First-principles data

We ran r²SCAN+rVV10 on Ta3Te2 (space group I4/mmm, No. 139) and found that its abs. cross section per particle volume (small sphere in water, 400–700 nm) is 13 μm²/μm³ and its abs. cross section per particle volume (small sphere in water, 700–1350 nm) is 4.9 μm²/μm³.
When Tl2Cu3(AsF6)F6 (space group R-3m) is calculated with r²SCAN+rVV10, the calculated electronic band gap Eg with SOC included is 0.00 eV.
When SrSc(BO3)2 (space group R-3, No. 148) is calculated with r2SCAN, the O-site Vzz is 2.89 ×10²¹ V/m², the O quadrupolar asymmetry parameter ηQ is 0.82, the O quadrupolar coupling constant CQ (absolute value) is 1.79 MHz and the maximum oxygen nuclear quadrupole resonance (NQR) frequency is 0.487 MHz.
When C8H16CaO9P2 (space group C2/c, No. 15) is calculated with r²SCAN+rVV10, the me* (DOS) is 3.0 m_0, the effective DOS Nc (T = 300 K) is 1.3e+20 per cm³, the gap to the next-higher conduction band is 0.16 eV, the hole mass is 12 m_0, the valence-band density-of-states effective mass is 7.3 m_0 and the effective DOS Nv (T = 300 K) is 5e+20 per cm³.
We ran r²SCAN+rVV10 on Cs3NbCl7 (space group P4/mbm, No. 127) and found that its effective mass of conduction electrons within the a–b plane is 6.5 m_0 and its electron effective mass along c is 1.4 m_0.
When NbRhPt4 (space group Cmmm, No. 65) is calculated with r2SCAN, the abs. cross section per particle volume (small sphere in water, 400–700 nm) is 8.1 μm²/μm³ and the abs. cross section per particle volume (small sphere in water, 700–1350 nm) is 3.3 μm²/μm³.
We ran r²SCAN+U on Ba2MnScO6 (space group Fm-3m) and found that its per-atom electron population of the occupied Ba(5p) states is 5.9, its Ba 5p-band center vs. EF (occupied states) is -10.00 eV, its per-atom electron population of the occupied Mn(3d) states is 4.8, its Mn 3d-band center vs. EF (occupied states) is -3.53 eV, its per-atom electron population of the occupied Sc(3d) states is 1.3 and its Sc 3d-band center vs. EF (occupied states) is -2.43 eV.
We ran r2SCAN on TiW (space group P21/m, No. 11) and found that its N_3d(EF) of Ti in states/(eV·Ti atom) is 1.44 and its N_5d(EF) of W in states/(eV·W atom) is 0.79.